First-principles data

splitting of the silicon–nitrogen bond of SiF2-NH in the SiF2NH(SiH2NH)3 ring, a molecular model of silicon nitride, on reaction with HF2⁻ in water, associative pathway, 3 additional explicit waters, etchant concentration 1 mol/L
functional: PBE0-D3(BJ)/SMD//B3LYP-D4
remark: this method missed its lab check; the change with temperature is unreliable; ωB97M-V's Si-N barriers are far below those from measured etch rates
log10 of the Eyring rate constant per bond (s⁻¹) at 80 °C and 1 M etchant: 5.7

dangling bond on Si bonded to two C and one O, near the interface between SiO2 and the underlying 3C-SiC(001), 0.7 Å into the 3C-SiC from interface 1, Fermi level at the VBM of 3C-SiC, against H2 molecules
functional: hybrid DFT (HSE06)
remark: one site in one model; not checked against measurements
defect formation energy from the H-passivated site, charge state +1: 0.06 eV
defect formation energy from the H-passivated site, charge state 0: 1.51 eV
defect formation energy from the H-passivated site, charge state -1: 4.40 eV

α-cristobalite SiO2(101) surface with 4.9 single silanol groups/nm², reaction Y-O-H* + Ti(OMe)4 → Y-O-Ti(OMe)3* + MeOH (next cycle's ligand exchange; following O-H* + YCp3 → O-Y(C5H5)2* + CpH and then O-Y(C5H5)2* + H2O → O-Y(C5H5)(OH)* + CpH and then O-Y(C5H5)(OH)* + H2O → O-Y(OH)2* + CpH; the grafted Y is bonded to three O and one OH of the surface), 1.63 nm² surface cell
functional: HSE06-D3(BJ)//r²SCAN+rVV10
remark: a surface group had already gained or lost an atom, unlike in the equation; the reference surface relaxed to a lower form; the starting fragment isn't quite the equation's
energy of the slab's lowest unoccupied state relative to the vacuum level after reaction and removal of any gas-phase product: -1.34 eV

pristine (101) facet of anatase TiO2, Cl atom (bonded to Ta; 4.2 Å above the adsorbate-free surface's top heavy atom) of intact adsorbed TaCl5, coverage = 0.86/nm2
functional: r²SCAN+rVV10
r(Cl-Ta): 2.30 Å